DFT results

We ran DFT-LDA on rhombohedral YPdAu4 (R3m) and found that its density of states within about 0.4 eV of the Fermi energy is 0.429 states/eV per atom.
We ran BEEF-vdW on the (110) facet of tetragonal ordered NbW0.5Mo0.5 (P4/mmm) (4.5 Å thick layer) (remark: doubtful) and found that its density of states within about 0.2 eV of the Fermi energy is 1.548 states/eV per atom.
We ran vdW-DF-C09 on the neutral V_Al defect (6-fold site) in trigonal Ir2Cu3Al3 (P3m1) (relative to the pure elements, supercell of 32 atoms) (remark: doubtful: it includes the strain energy of another functional's geometry) and found that its ΔEf is 2.30 eV.
When tetragonal Ti2Ni2GaBi (I-42d) is calculated with SevenNet-l3i5 (machine-learned potential), the elastic modulus C44 is 18.49 GPa, the highest Γ-point phonon frequency of the simulation cell is 269.1 cm⁻¹, the Voigt-Reuss-Hill Poisson ratio ν_VRH is 0.385, the longitudinal wave velocity of the polycrystalline aggregate is 4.301 km s⁻¹, the aggregate shear-wave velocity VS is 1.860 km s⁻¹ and the θD^el is 241.9 K.
We ran SevenNet-l3i5 (machine-learned potential) on rhombohedral La4Ga2Al (R-3m) and found that its lowest Γ-point phonon frequency excluding acoustic modes (imaginary reported as negative) is 44.83 cm⁻¹.
When a neutral H interstitial in WMo3S6Se2 (Imm2) (24-atom cell) is calculated with rVV10 (remark: doubtful), the computed largest spacing between adjacent energy levels near the Fermi level is 0.623 eV.
When monoclinic Sr2LaInTe4 (P2/m) is calculated with CAM-B3LYP, the computed largest spacing between adjacent energy levels near the Fermi level is 3.015 eV and the computed E_LUMO − E_HOMO is 3.015 eV.
When tetragonal Ba4Pt4In2SnPbGe8 (I4mm) is calculated with DFT (PBEsol), the enthalpy of formation is -0.64 eV/atom.
When tetragonal Sc5RhIn4 (P4/mmm) is calculated with PET-OMat-S (machine-learned potential) (remark: without LO-TO splitting), the ω_max(Γ) is 260 cm⁻¹.
When the (010) facet of monoclinic LuSeO3F (P21/m) (3.4 Å thick layer) is calculated with DFT (PBEsol), the IP is 6.52 eV.
We ran PBEsol+DMFT on the Al_Cr defect in hexagonal Cr2MoVN4 (P-6m2) (25% Al-doped) and found that its long-time d-shell moment in the paramagnet (maximum over sites) is 0.714 Bohr magnetons and its largest instantaneous d-electron local moment is 2.013 Bohr magnetons.
When the (10-10) surface of AuAlS2 (R-3m) (10.2 Å film) is calculated with HSE06 hybrid DFT, the IP is 6.00 eV.
When Fe substituting for Mo (site 2 of 2) in ZrMo2ReS8 (Pmm2) (1 in 4) is calculated with HSE06+D3(BJ), the density of states within about 0.4 eV of the Fermi energy is 0.203 states/eV per atom.
We ran HSE06 hybrid DFT on the neutral V_O defect (site 4 of 4) in triclinic Zr2TiGeO8 (P1) (36-site supercell) and found that its average outward movement of the atoms coordinating the defect site is 0.014 Å and its maximum host-atom displacement is 0.102 Å.
When the (101) facet of tetragonal PdAg4Zn5 (P4/mmm) (12.1 Å thick layer) is calculated with DFT (PBEsol), the surface energy γ is 1.33 J m⁻².
We ran r2SCAN meta-GGA on tetragonal Sr2Sc2Bi2S (I4/mmm) and found that its cell parameter a is 4.914 Å and its cell parameter along the c axis is 17.09 Å.
We ran PET-OMat-S (machine-learned potential) on the S_Te defect (site 3 of 3) in trigonal HfZr2Se3Te3 (P3m1) (1/12 substitution) (remark: doubtful: it includes the strain energy of another functional's geometry) and found that its ΔE_sub is -1.03 eV.
When monoclinic La2Co2PbGe3Si2 (C2) is calculated with r2SCAN meta-GGA, the enthalpy of formation is -0.47 eV/atom.
We ran DFT (PBEsol) on the Ce_Ti defect in C54 titanium disilicide (1/12 substitution) and found that its cell parameter a is 4.817 Å, its cell length b is 8.255 Å, its cell parameter along the c axis is 8.636 Å, its ⟨d⟩ from the doped site to its 10 NNs is 2.811 Å and its ΔV_atom/V_atom is 3.816 %.
When the neutral V_Ca defect (next to 12 Au and 4 Sn) in triclinic Ca3Au8Sn3 (P-1) (relative to the pure elements, supercell of 28 atoms) is calculated with optPBE-vdW (remark: doubtful: it includes the strain energy of another functional's geometry), the ΔEf is 2.82 eV.
We ran r2SCAN meta-GGA on the neutral V_Co defect in cubic Cr3Co (Pm-3n) (32-site supercell) and found that its average outward movement of the atoms coordinating the defect site is -0.046 Å and its maximum host-atom displacement is 0.047 Å.
When the Ge_Ti defect in tetragonal HfZrTi2N4 (P4/mmm) (1/8 substitution) is calculated with optB88-vdW (remark: doubtful: it includes the strain energy of another functional's geometry), the ΔE_sub is 5.10 eV.
We ran HSE06 hybrid DFT on a neutral He interstitial in KAgZrF6 (P312) (27-atom cell) and found that its computed largest spacing between adjacent energy levels near the Fermi level is 5.540 eV and its computed E_LUMO − E_HOMO is 5.540 eV.
We ran r2SCAN meta-GGA on the (010) facet of monoclinic Mg2TaN3 (C2/m) (13.9 Å thick layer) and found that its surface energy γ is 3.33 J m⁻².
We ran OFR2 on the neutral Ge_As defect (8-fold site) in tetragonal Hf2GeAs3 (P-4m2) (relative to the pure elements, supercell of 24 atoms) (remark: doubtful: it includes the strain energy of another functional's geometry) and found that its ΔEf is 0.34 eV.
When YZn2Ga2 (P4/nmm) is calculated with vdW-DF2, the density of states within about 0.4 eV of the Fermi energy is 0.268 states/eV per atom.
When a neutral Pt vacancy (site 2 of 5) in Y2Pt8P (Cm) (33-atom cell) is calculated with r2SCAN+SOC, the density of states within about 0.4 eV of the Fermi energy is 0.465 states/eV per atom.
We ran r2SCAN meta-GGA on the (11-20) surface of SrPtGa (P-6m2) (6.5 Å film) and found that its average nearest-neighbor distance is 2.693 Å, its film thickness t from the outermost nuclear positions is 4.412 Å and its smallest interatomic separation is 2.395 Å.
When the Ge_Si defect in tetragonal NaAlSi (P4/nmm) (1/8 substitution) is calculated with r2SCAN meta-GGA, the ΔE_sub is -0.34 eV.
We ran r2SCAN+D3(BJ)-ATM on the N_O defect in orthorhombic La5Si3O (Fmmm) (1/4 substitution) and found that its ΔE_sub is 3.08 eV.
When orthorhombic AgBi3O4Br2 (Amm2) is calculated with r2SCAN meta-GGA, the electron effective mass is 0.43 mₑ.
We ran r2SCAN meta-GGA on orthorhombic Nb2WTiO8 (Cmmm) and found that its enthalpy of formation is -2.69 eV/atom.